DFT results

formula, symmetry, system, method, remark, result
"initially bare β-Si3N4(10-10), after replacing 3.0 N per nm² by 3 Br each", -, "reaction N(surface) + 3 HBr(g) → 3 Br(surface) + NH3(g), 1.32 nm² cell", RPBE//r2SCAN+rVV10, "not checked against measurements; a rebuilt layer, which a real surface needn't reach; this coverage is unstable against its neighbours, or a lower structure was missed", average reaction energy from zero to this coverage -3.51 eV; mean reaction energy between 2.3 nm⁻² and this coverage -3.19 eV
clean monoclinic HfO2(-111) surface, -, "C atom (in C9H17N2Zr; bonded to H, 2 C and Zr; one of 5 alike) of the adsorbed product of the step ZrCp(NMe2)3 → Zr(C5H5)(NMe2)2* + NMe2*, coverage 0.76 × 10¹⁴ cm⁻²", HSE06 ΔSCF on r2SCAN+rVV10 geometries, "its lab check passed, but had no case like this; the product may have lower forms", BE(C 1s) relative to E_vac of the surface prior to adsorption (single-line experimental calibration) 290.32 eV
A-lanthanum sesquioxide, -, "complex of zirconium on the lanthanum site and aluminum on the lanthanum site (Zr(La)–Al(La)), charge +1, atom: Al with 4 O at 1.77 to 1.81 Å, part of the defect", r2SCAN, -, ground-state Bader charge of Al 2.46 e
orthorhombic Si2N2O (disilicon dinitride oxide), Cmc2_1, "sinoite, cell setting a > b > c, stretched along [100] with the remaining stresses relaxed", PBEsol, past the first instability in r2SCAN, true stress at 30% tensile strain 67.1 GPa; true stress at 31.2% tensile strain 67.9 GPa
"amorphous mixed oxide of indium, gallium and zinc in the atomic proportions 1:3:6", -, "Zn atom (bonded to 4 O; 2.90 Å from the defect) at interstitial H (charge -1; as H on metal; nearest metals Zn at 1.7 Å, Ga at 1.7 Å, Zn at 2.5 Å, Zn at 2.9 Å and Zn at 3.1 Å)", LAK on r2SCAN geometries, such values missed their lab check; a learned potential made the glass; usually not the lowest form at this charge, ⁶⁷Zn NQCC (C_Q) 23.1 MHz
RhCl(CO)2 adsorbed on the Rh(211) surface precovered with 5.6 × 10^14 Cl atoms/cm², -, in-plane cell area 1.07 nm², rev-vdW-DF2, "the layer rearranges into a higher form than its reference, and a lower one may exist", shortest bond between an Rh atom of the adsorbate and an Rh atom of the surface 2.67 Å; smallest bond length between C of the adsorbate and Rh of the surface 2.00 Å; smallest bond length between Cl of the adsorbate and Rh of the surface 2.46 Å; max. Rh-C bond length (adsorbate) 2.01 Å; max. C-O bond length (adsorbate) 1.17 Å; intra-adsorbate Rh–Cl bond length 2.53 Å
gas-phase formation of IrCl(PF3)4 and H2 from IrH(PF3)4 and HCl by protonolysis, -, -, transition-state theory with Eckart tunneling on PBE0-D3(BJ)//ωB97X-D3(BJ), the same calculation in ωB97M-V missed its lab check on rates; a lower saddle may exist, log10 of the bimolecular rate constant in cm³/(molecule·s) at 100 °C (high-pressure limit) -38.4; log10 of the bimolecular rate constant in cm³/(molecule·s) at 200 °C (high-pressure limit) -33.0; log10 of the bimolecular rate constant in cm³/(molecule·s) at 300 °C (high-pressure limit) -29.4; log10 of the bimolecular rate constant in cm³/(molecule·s) at 400 °C (high-pressure limit) -26.9
CoCl2(10-14) with one added CoCl2 unit, -, "reaction Co(PEt3)* + 2 Cl* → CoCl2(PEt3)(g) at the added Co atom (originally bonded to 4 Cl), 1.49 nm² cell", RPBE//r2SCAN+rVV10, not checked against measurements; another spin state is close in energy; its electronic state is in doubt, desorption energy of the etching product 0.45 eV